{"formula": "dangling bond on a Si atom back-bonded to two Si atoms and one O atom near the HfO2/SiO2/Si(001) interface (model 2)", "case": "0.5 Å into the Si from interface 1, the upper (001) face of Si against SiO2, total charge +1, reaction: Si-H + H on an anion → bare Si + H2", "xc": "HISS + transition-state theory with a kT/h prefactor", "remark": "one path at one site in one model; the same calculation in HSE06 missed its lab check", "log10(k_rev/s⁻¹) with zero-point energy correction at 125 °C": 2.1, "log10(k_rev/s⁻¹) with zero-point energy correction at 400 °C": 6.8}
{"formula": "an O vacancy near the interface of amorphous HfO2 on amorphous SiO2 (model 2)", "case": "1.2 Å into the amorphous SiO2 from interface 1, total charge 0, reaction: Si-Si + a free H atom → Si• + H-Si, or a bridge of H", "xc": "HISS + transition-state theory with a kT/h prefactor", "remark": "one path at one site in one model; not checked against measurements", "log10(k_rev/s⁻¹) with zero-point energy correction at 125 °C": 6.8, "log10(k_rev/s⁻¹) with zero-point energy correction at 400 °C": 9.5}